DFT results

Compound, Case, Method, Remark, Adsorbate binding energy (negative = attractive) [eV], ΔΔE_ads vs. clean surface (positive = weaker binding) [eV]
adsorbed CH3 on Ru(0001) with preadsorbed CO at 9.8 per nm², in-plane cell area 1.02 nm², r²SCAN+rVV10//rev-vdW-DF2, the same calculation in rev-vdW-DF2 missed its lab check on clean surfaces, -2.07, 0.39